{"formula": "CuBS2", "sg": "I-42d", "case": "P on S's site", "xc": "r²SCAN, against HSE06's band edges", "acceptor ionization energy [eV]": 1.17, "deepest defect level measured from the nearest band edge [eV]": 1.17, "acceptor-related photoluminescence band maximum ħω_max [eV]": 1.51, "classical capture barrier height in the configuration coordinate diagram [eV]": 6.26}
{"formula": "As2 I9 Sb1", "sg": "P3", "case": "germanium at the arsenic position", "xc": "r²SCAN+rVV10, against HSE06's band edges", "acceptor ionization energy [eV]": 0.66, "deepest defect level measured from the nearest band edge [eV]": 0.66, "acceptor-related photoluminescence band maximum ħω_max [eV]": 1.47, "classical capture barrier height in the configuration coordinate diagram [eV]": 1.60}
{"formula": "Cu2 O7 Th1 Ti2", "sg": "C2/m", "case": "vacancy on the copper sublattice", "xc": "r²SCAN, against HSE06's band edges", "acceptor ionization energy [eV]": 0.27, "deepest defect level measured from the nearest band edge [eV]": 0.27}
{"formula": "Be4TeSe3", "sg": "P3m1", "case": "interstitial H", "xc": "a hydrogen-like model (on r²SCAN+rVV10's band mass)", "remark": "a hydrogen-like estimate", "acceptor ionization energy [eV]": 0.13, "deepest defect level measured from the nearest band edge [eV]": 0.13}
{"formula": "Be3 N2", "sg": "Ia-3", "case": "lithium at the beryllium position", "xc": "r²SCAN, against HSE06's band edges", "acceptor ionization energy [eV]": 0.57, "deepest defect level measured from the nearest band edge [eV]": 0.57, "acceptor-related photoluminescence band maximum ħω_max [eV]": 3.43, "classical capture barrier height in the configuration coordinate diagram [eV]": 5.18}
{"formula": "GaC2H6TeBr", "sg": "P1", "case": "Zn on Ga's site", "xc": "r²SCAN+rVV10, against HSE06's band edges", "acceptor ionization energy [eV]": 0.40, "deepest defect level measured from the nearest band edge [eV]": 0.40, "acceptor-related photoluminescence band maximum ħω_max [eV]": 2.07, "classical capture barrier height in the configuration coordinate diagram [eV]": 4.23}
{"formula": "Cu2 Na1 Rb1 Te2", "sg": "P-3m1", "case": "interstitial hydrogen", "xc": "r²SCAN, against HSE06's band edges", "acceptor ionization energy [eV]": 0.40, "deepest defect level measured from the nearest band edge [eV]": 0.40}
{"formula": "Mg3RuI8", "sg": "P63mc", "case": "Li on Mg's site", "xc": "r²SCAN+rVV10, against HSE06's band edges", "acceptor ionization energy [eV]": 1.05, "deepest defect level measured from the nearest band edge [eV]": 1.05, "acceptor-related photoluminescence band maximum ħω_max [eV]": 1.74, "classical capture barrier height in the configuration coordinate diagram [eV]": 6.08}
{"formula": "Ca4 Sn3 Te7", "sg": "R-3m", "case": "sodium at the calcium position", "xc": "a hydrogen-like model (on r²SCAN+rVV10's band mass)", "remark": "a hydrogen-like estimate", "acceptor ionization energy [eV]": 0.00, "deepest defect level measured from the nearest band edge [eV]": 0.00}
{"formula": "irarsite (IrAsS)", "sg": "P213", "case": "germanium at the arsenic position", "xc": "r²SCAN+rVV10, against HSE06's band edges", "acceptor ionization energy [eV]": 0.21, "deepest defect level measured from the nearest band edge [eV]": 0.21, "acceptor-related photoluminescence band maximum ħω_max [eV]": 2.15, "classical capture barrier height in the configuration coordinate diagram [eV]": 15.00}
{"formula": "Ga1 Rb1 S1 Se3 Zn2", "sg": "C2/c", "case": "arsenic at the selenium position", "xc": "r²SCAN, against HSE06's band edges", "acceptor ionization energy [eV]": 1.19, "deepest defect level measured from the nearest band edge [eV]": 1.19, "classical capture barrier height in the configuration coordinate diagram [eV]": 0.61}
{"formula": "Be1 S4 Zn3", "sg": "P-43m", "case": "phosphorus at the sulfur position", "xc": "r²SCAN+rVV10, against HSE06's band edges", "acceptor ionization energy [eV]": 1.24, "deepest defect level measured from the nearest band edge [eV]": 1.24, "acceptor-related photoluminescence band maximum ħω_max [eV]": 2.47, "classical capture barrier height in the configuration coordinate diagram [eV]": 4.21}
{"formula": "Be4CdPo3Te2", "sg": "Imm2", "case": "interstitial H", "xc": "a hydrogen-like model (on r²SCAN's band mass)", "remark": "a hydrogen-like estimate", "acceptor ionization energy [eV]": 0.05, "deepest defect level measured from the nearest band edge [eV]": 0.05}
{"formula": "ScSbO3", "sg": "R3m", "case": "N on O's site", "xc": "r²SCAN, against HSE06's band edges", "acceptor ionization energy [eV]": 1.89, "depth of the deepest nitrogen defect level [eV]": 1.89}
{"formula": "AgGaS2", "sg": "Pna21", "case": "Zn on Ga's site", "xc": "a hydrogen-like model (on r²SCAN+rVV10's band mass)", "remark": "a hydrogen-like estimate", "acceptor ionization energy [eV]": 0.12, "deepest defect level measured from the nearest band edge [eV]": 0.12}
{"formula": "AgMg2AlS4", "sg": "I-4", "case": "P on S's site", "xc": "r²SCAN, against HSE06's band edges", "acceptor ionization energy [eV]": 1.80, "deepest defect level measured from the nearest band edge [eV]": 1.66, "acceptor-related photoluminescence band maximum ħω_max [eV]": 1.29, "classical capture barrier height in the configuration coordinate diagram [eV]": 1.12}